Computed values

Task: estimate the harmonic transition-state theory on rev-vdW-DF2 result for the reaction Al(CH3)2(Cp)* → Al(CH3)(Cp)* + CH3* on Al/Ir-terminated IrAl(110) (remark: this method missed its lab check on barriers; close to its periodic image, so may depend on the cell's size).
Answer: log10 of the rate constant of the forward reaction in s⁻¹ at 200 °C 10.0, log10 of the rate constant of the forward reaction in s⁻¹ at 300 °C 10.5, log10 of the rate constant of the forward reaction in s⁻¹ at 400 °C 10.9, log10 of the backward rate constant in site⁻¹ s⁻¹ at 300 °C and unit coverages 6.8 and log₁₀ of the surface reaction probability per collision from the gas phase at 300 °C 0.0

Q: What does B2GP-PLYP-D3(BJ)//ωB97X-D3(BJ) give for the reaction HfCl2(OH)2(g) + e⁻ → HfCl2(OH)(g) + OH⁺(g) + 2e⁻ (remark: not checked against measurements)?
A: The thermodynamic energy threshold E_thr at 0 K is 18.69 eV.

Q: What does PBEsol ΔSCF on HSE06 geometries give for an N atom (bonded to 3 Si at 1.69 to 1.78 Å; 0.6 Å into the Si from the interface) in a stack of Si(001) with an overlayer of Si4O5N2 (remark: atoms' shifts narrowly missed their lab check; one small model of the interface; includes this model's interface dipole)?
A: The N 1s binding energy shift relative to the average inside the amorphous Si4O5N2 is -0.87 eV, the N 1s binding energy shift without final-state screening, measured from the average line inside the amorphous Si4O5N2 is -0.01 eV and the N 1s binding-energy shift due to final-state effects (reference: average line inside the amorphous Si4O5N2 film) is -0.86 eV.

Task: estimate the optB88-vdW//r2SCAN+rVV10 result for the reaction [C5H14NSi]* + Hf(OiPr)4 → OiPr* + [C5H14NSi]Hf(OiPr)3* (Hf(OiPr)4 = tetraisopropoxohafnium) at a full inhibitor layer of (dimethylamino)trimethylsilane (bound by SiMe3(NMe2) → SiC5H14N* + ½ H2; 1.9 per nm²) on bare Ru(0001) (1.57 nm² cell) (remark: not checked against measurements; an unconfirmed saddle).
Answer: ETS − E(separated reactants) 1.14 eV and Ea from the adsorbed state 1.91 eV

Task: estimate the harmonic transition-state theory on r2SCAN+rVV10//rev-vdW-DF2 result for the reaction CH3C(O)N* → CH3CN* + O* on Cu(111) (remark: the same calculation in rev-vdW-DF2 missed its lab check on barriers).
Answer: log10 of the rate constant of the forward reaction in s⁻¹ at 200 °C 1.2, log10 of the rate constant of the forward reaction in s⁻¹ at 300 °C 3.3, log10 of the rate constant of the forward reaction in s⁻¹ at 400 °C 4.8 and log10 of the backward rate constant in site⁻¹ s⁻¹ at 300 °C and unit coverages 9.4

Task: estimate the PBE0-D3(BJ)//ωB97X-D3(BJ) result for the gas-phase ligand exchange RuCp2 + AlH3 → RuHCp + AlH2Cp (remark: not checked against measurements).
Answer: enthalpy of reaction at 298 K 274.3 kJ/mol

Q: What does HSE give for amorphous In-Sn-Zn oxide (In:Sn:Zn = 1:1:1) (remark: a learned potential made the glass; not checked against measurements)?
A: The average effective mass of electrons is 0.232 m_e.

Task: estimate the PBE0-D3(BJ)/SMD//B3LYP-D4 result for the acidic hydrolysis of Si(OSiH3)3-NHSiH3 (a SiON cluster model) at the Si-N bond by H3O⁺ in aqueous solution (3 further explicit waters, etchant at 1 mol/L, associative path) (remark: this method missed its lab check; ωB97M-V's Si-N barriers are far below those from measured etch rates).
Answer: activation free energy at 25 °C (largest rise from the reactants or any earlier minimum) 59.5 kJ/mol and log10(k_Eyring/s⁻¹) per bond at 25 °C with 1 mol/L etchant 2.4

Task: estimate the r²SCAN result for a Ga atom (bonded to 5 O; 3.81 Å from the defect) at an O vacancy (charge +2; the missing O was bonded to 4 Ga; nearest metals Ga at 2.1 Å, Ga at 2.1 Å, Ga at 2.1 Å, Ga at 2.2 Å and Ga at 3.3 Å) in amorphous ternary oxide containing indium and gallium in a mole ratio of 1 to 2 (remark: not checked against measurements; a learned potential made the glass; without the cell's charged background, about 0.2 eV higher per unit of positive charge; with the core hole its sign may differ).
Answer: initial-state Ga 1s core-level binding energy shift relative to the Ga average in the defect-free film 0.23 eV and Ga 1s binding energy shift without final-state effects, relative to the same atom in the absence of the defect 0.24 eV

Q: What does LAK on r2SCAN geometries give for an O atom (bonded to 4 In; 3.52 Å from the defect) at an O vacancy holding two H (charge 0; as two H on metals; the missing O was bonded to 2 In and 2 Zn; nearest metals In at 1.9 Å, In at 2.2 Å, Zn at 2.3 Å, Zn at 2.3 Å and Ga at 3.4 Å) in InGaZnO4 in a low-density amorphous state at 5.24 g/cm³ (remark: such values missed their lab check; a learned potential made the glass)?
A: The C_Q(¹⁷O) is -2.07 MHz.

Task: estimate the HSE06-D3//r2SCAN+rVV10 result for clean NiO(100) with adsorbed AlCl3 (coverage 0.73 per nm², intact) (remark: not checked against measurements; no Hubbard U; counts from the monomer, though the vapour can be largely dimers).
Answer: energy of adsorption, negative when adsorption is favorable -3.18 eV

Task: estimate the DD-r2SCAN result for a Rh-on-Hf substitution in monoclinic HfO2 (net spin 2 μB at charge +1 and 1 μB at charge 0) (remark: the spin is unsure; such values missed their lab check).
Answer: luminescence band width at 0 K for capture of an electron by the defect with charge +1 0.47 eV

Task: estimate the HSE06 on r2SCAN geometries result for an O atom (bonded to 4 In; 3.64 Å from the defect) at interstitial H (charge +1; as a hydroxyl; nearest metals In at 2.5 Å, In at 2.5 Å, In at 2.6 Å, In at 2.7 Å and In at 2.8 Å) in amorphous In2O3 (remark: such values missed their lab check; a learned potential made the glass).
Answer: C_Q(¹⁷O) -3.37 MHz

Q: What does LAK on r2SCAN geometries give for an In atom (bonded to 5 O; 3.64 Å from the defect) at interstitial H (charge -1; as a hydroxyl; nearest metals In at 2.6 Å, Ga at 2.6 Å, Ga at 2.8 Å, In at 2.8 Å and In at 3.1 Å) in amorphous In-Ga-Zn-O (In:Ga:Zn = 10:1:1) (remark: such values missed their lab check, which had only other elements; a learned potential made the glass; it may ionize in a larger cell; metals trap two of the electrons, and in HSE06 such forms are almost never as stable as charge +1; includes a lasting rearrangement of the glass)?
A: The C_Q(¹¹⁵In) is -325 MHz.

Task: estimate the PBEsol on r2SCAN geometries result for an added Ge atom in organosilicate glass (SiCOH), methyl-to-silicon ratio 2:3 (mean over cells' lowest sites) (remark: not checked against measurements; the glass is a bond-switching model).
Answer: (2+/0) thermodynamic transition level above the valence band edge 1.65 eV

Task: estimate the r2SCAN+rVV10 result for the reaction MoO2Cl2 → MoOCl2* + O* at a full inhibitor layer of HCOOH (bound by HCOOH → CHO2* + ½ H2; 7.2 per nm²) on bare Mo(110) (1.54 nm² cell) (remark: not checked against measurements).
Answer: adsorbed-product state energy with respect to the isolated reactants -0.92 eV

Task: estimate the HSE result for a Ge-on-Zr substitution in monoclinic ZrO2 (net spin 1 μB at charge -1 and 0 μB at charge -2) (remark: one charge is never the lowest (negative U); such values missed their lab check).
Answer: relaxation energy in charge state -1, from the equilibrium geometry of charge state -2 1.16 eV, HR factor, q = -1, starting at the q = -2 geometry 21, effective phonon frequency ħΩ for charge state -1 in the -1/-2 configuration coordinate diagram 49 meV, relaxation energy in charge state -2, from the equilibrium geometry of charge state -1 1.12 eV, HR factor, q = -2, starting at the q = -1 geometry 22 and effective phonon frequency ħΩ for charge state -2 in the -1/-2 configuration coordinate diagram 45 meV

Task: estimate the r²SCAN result for an O atom (neighbours Ga at 1.84 Å (which has 4 O), Zn at 1.94 Å (4 O), In at 2.06 Å (5 O); 2.62 Å from the defect) at an O vacancy (charge +1; the missing O was bonded to 1 In, 1 Ga and 2 Zn; nearest metals Zn at 2.2 Å, Ga at 2.3 Å, In at 2.5 Å, Zn at 2.7 Å and Zn at 2.9 Å) in amorphous In-Ga-Zn-O (In:Ga:Zn = 1:1:2) (remark: not checked against measurements; a learned potential made the glass; this form is never the stable one in HSE06).
Answer: isotropic hyperfine interaction constant of the ¹⁷O nucleus -68.7 MHz, ¹⁷O hyperfine tensor eigenvalue closest to zero -60.0 MHz, ¹⁷O HFC tensor principal value of intermediate magnitude -60.2 MHz and largest-magnitude principal component of the oxygen-17 hyperfine interaction -85.9 MHz

Q: What does rev-vdW-DF2//r2SCAN+rVV10 give for the removal of one surface atom as CH(g) on initially clean diamond(100)-(2×1) with symmetric dimers after adsorption of 7.9 H atoms per nm² (1.01 nm² cell) (remark: not checked against measurements; an upper bound; its electronic state is in doubt; r2SCAN+rVV10's magnetism here may be an artefact)?
A: The lowest removal energy found among the sites, with any ligands supplied by the surface is 10.55 eV.

Task: estimate the r2SCAN+rVV10 result for pseudomorphic W on Mg(0001) (3 monolayers).
Answer: work function, φ 4.69 eV, d_min between first-ML atoms and substrate Mg 2.91 Å, abs(μ_spin) per atom (Hirshfeld, top layer) 0.00 μ_B and surface-layer d-band centre with respect to the Fermi level 0.29 eV

Task: estimate the r2SCAN ΔSCF on r2SCAN+rVV10 geometries result for a C atom (bonded to H, 2 C and Co; one of 5 alike) of intact adsorbed CoCp(CO)2 on Ir(111), with a quarter layer of O in fcc hollows (2×2) (coverage 0.98 per nm²) (remark: its lab check passed, but had no case like this; partly dissociated, with a bond stretched by over 18%; at best metastable, as a reacted form is lower; a bond of the surface opens).
Answer: BE(C 1s) relative to the Fermi edge with single-line experimental calibration 283.99 eV

Q: What does r2SCAN+rVV10//rev-vdW-DF2 give for the reaction Ta((CH3)3CNH)(NH3)* → Ta((CH3)3CN)(NH3)* + H* on N-terminated ε-TaN(10-11) (remark: this method puts whole depositions too far uphill)?
A: The energy of reaction with all species adsorbed separately is -0.91 eV.

Task: estimate the GGA-PBEsol result for the band of the O-H stretch of OH bonded to Hf (the lower in wavenumber of 2 such; one mode per cell) at the reacting site after the step Hf-O-H* + SiCl4 → Hf-O-SiCl3* + HCl (earlier: HfCl4 binds at O-H and loses Cl as HCl, then H2O replaces the grafted group's Cl with OH, releasing HCl (three times)) on α-cristobalite SiO2(101) slab bearing 4.9 single silanols (≡Si-OH) per square nanometer of surface (1.6 nm² cell) (remark: the product may have lower forms).
Answer: mean bond distance of the stretching bonds 0.972 Å

Task: estimate the r²SCAN result for an In atom (with a share of the trapped electrons; neighbours O at 2.11, 2.19, 2.30 and 2.46 Å; nearest metal In at 2.93 Å; 3.68 Å from the defect) at interstitial H (charge -1; as a hydroxyl; nearest metals Ga at 2.3 Å, In at 2.5 Å, In at 2.7 Å, In at 2.7 Å and In at 2.9 Å) in amorphous ternary oxide containing indium and gallium in a mole ratio of 1 to 1 (remark: not checked against measurements; a learned potential made the glass; metals trap two of the electrons, and in HSE06 such forms are almost never as stable as charge +1; without the cell's charged background, about 0.2 eV higher per unit of positive charge; with the core hole its sign may differ).
Answer: initial-state In 1s core-level binding energy shift relative to the In average in the defect-free film 0.09 eV and In 1s binding energy shift without final-state effects, relative to the same atom in the absence of the defect -0.04 eV